Calculations on the (112) surface of HfZnSi (Pnma) with r2SCAN yield a surface energy of 1.51 J m-2.

Calculations on the (21-30) surface of La4Ni17Ru3 (P-62m) with r2SCAN yield a surface energy of 1.90 J m-2.

With PBEsol, we obtain for a (21-30)-oriented surface of Zr3V2Si3C (P63/mcm, hexagonal) a surface energy of 2.42 J m-2.

With r2SCAN, we obtain for a (001)-oriented surface of Sm3SbO7 (Cmcm, orthorhombic) a surface energy of 1.32 J m-2.

Calculations on the (010) surface of Ba3Si6O12N2 (Cm) with r2SCAN (remark: perhaps lowered by a distortion) yield a surface energy of 1.48 J m-2.

Calculations on the (11-21) surface of SiI2 (P63/m) with r2SCAN+rVV10 yield a surface energy of 0.28 J m-2.

With r2SCAN+rVV10, we obtain for a (100)-oriented surface of LiZnGaAs2 (P-4m2, tetragonal) a surface energy of 0.74 J m-2.

With r2SCAN, we obtain for a (001)-oriented surface of Pd2RhSbTe2 (Pnma, orthorhombic) a surface energy of 0.46 J m-2.

With r2SCAN+rVV10, we obtain for a (10-10)-oriented surface of MoB4 (P63/mmc, hexagonal) a surface energy of 3.18 J m-2.

Calculations on the (112) surface of Sc5Hf2Ta3Os10 (I4/mmm) with r2SCAN yield a surface energy of 3.18 J m-2.

Calculations on a (110)-oriented surface of In2O3 (Pnma, orthorhombic) with r2SCAN yield a surface energy of 0.82 J m-2.

With r2SCAN, we obtain for a (10-11)-oriented surface of Ni3Ga2Sn (P-6m2, hexagonal) (NM calculation) a surface energy of 1.57 J m-2.

With r2SCAN, we obtain for a (111)-oriented surface of Gd2Ge2O7 (Fd-3m, cubic) (remark: may be polar) a surface energy of 1.59 J m-2.

Calculations on the (10-11) surface of skutterudite Sn3Ir2Te3 (R-3) with r2SCAN+rVV10 yield a surface energy of 1.04 J m-2.

Calculations on the (312) surface of Ba4SiTe2 (I-42d) with r2SCAN yield a surface energy of 0.48 J m-2.

With r2SCAN, we obtain for a (100)-oriented surface of BiRuS (Pbca, orthorhombic) a surface energy of 0.93 J m-2.

Calculations on a (111)-oriented surface of Ti2Os4SnSi (P4/mmm, tetragonal) with r2SCAN yield a surface energy of 2.59 J m-2.

Calculations on a (13-3)-oriented surface of Ti8P9 (C2/m, monoclinic) with r2SCAN yield a surface energy of 1.22 J m-2.

With r2SCAN, we obtain for a (31-1)-oriented surface of KBa7V4O16TeI (Cm, monoclinic) a surface energy of 0.47 J m-2.

Calculations on a (10-11)-oriented surface of Ta2C (P63mc, hexagonal) with r2SCAN yield a surface energy of 3.13 J m-2.

Calculations on a (210)-oriented surface of ZnAs2O4 (P42/mbc, tetragonal) with r2SCAN yield a surface energy of 0.39 J m-2.

With r2SCAN, we obtain for the (101) surface of AgSbO3 (Pmma) (remark: may be polar) a surface energy of 1.03 J m-2.

With r2SCAN+rVV10, we obtain for a (10-14)-oriented surface of TlScTe2 (R-3m, rhombohedral) a surface energy of 0.40 J m-2.

Calculations on a (31-2)-oriented surface of La4YON4 (Cm, monoclinic) with r2SCAN+rVV10 yield a surface energy of 1.02 J m-2.